First-principles data

When KSbO(OH)4 (space group P4/m) is calculated with HSE, the calculated min. direct gap is 4.70 eV.

We ran Boltzmann equation in r²SCAN+U on Ni4MnO5 (space group No. 166) (temperature: 300) and found that its mean phonon Γ/ω at 300 K (r2SCAN+U BTE) is 1.70 % and its wave-like tunneling fraction of the lattice thermal conductivity at 300 K from the Boltzmann transport equation with r2SCAN+U is 4.00 %.

We ran r²SCAN on KLaNi4P4 (space group P4/nmm) and found that its mass density is 5.15 g/cm³, its energy above the convex hull of competing phases is 33 meV per atom, its cohesive energy of the solid is 4.50 eV/atom and its electronic density of states at the Fermi level N(EF) is 0.61 per eV per atom.

When CaBi3O6 (space group No. 148) is calculated with r²SCAN, the mass density is 7.90 g/cm³, the energy above the convex hull of competing phases is 93 meV per atom, the cohesive energy of the solid is 4.15 eV/atom and the electronic density of states at the Fermi level N(EF) is 0.25 per eV per atom.